formula & symmetry & case & functional & remark & result \\
\hline
Sc$_{2}$AgGa$_{3}$ & Pmm2, No. 25 & - & PBEsol & - & softest optical mode frequency at q = 0 (negative if unstable) 79.42 1/cm \\
LiGePSe & R3m, No. 160 & - & WC & doubtful: it includes the strain energy of another functional's geometry & E$_{form}$ -0.43 eV atom⁻¹ \\
BaSrO4 & Cmmm & - & mTASK & - & theoretical bandgap 4.90 eV \\
Mg$_{3}$PtZn$_{2}$ & P4/mmm, No. 123 & - & PBEsol & - & softest optical mode frequency at q = 0 (negative if unstable) 90.22 1/cm \\
CsRbLi$_{2}$BrCl$_{3}$ & Cm, No. 8 & - & HSE06+BSE & - & binding energy of the first direct exciton 0.998 eV; spectral position of the lowest-energy bright exciton 4.752 eV; refractive index at λ = 589 nm from the Bethe–Salpeter equation 1.722 \\
In$_{5}$As$_{4}$Sb & I$\bar{4}$m2, No. 119 & uniaxial strain ε = +0.8% along [001] & PBEsol & - & theoretical bandgap 0.00 eV \\
BaZnSnSi$_{2}$ & I$\bar{4}$m2, No. 119 & - & PBEsol & - & density of states within about 0.2 eV of the Fermi energy 0.391 states/eV per atom; intraband plasma frequency ω$_{p}$ (isotropic average) 4.616 eV; intraband plasma frequency ω$_{p}$ (E ∥ ab) 5.498 eV; c-axis Drude plasma frequency 1.863 eV; direction-averaged ρλ 16.88 10⁻¹⁶ Ω m²; in-plane ρ$_{0}$ × λ (⊥ c) 12.21 10⁻¹⁶ Ω m² \\
Mg$_{2}$In & P$\bar{6}$2m, No. 189 & - & PBEsol & - & cell volume per atom 22.6 Å³ per atom \\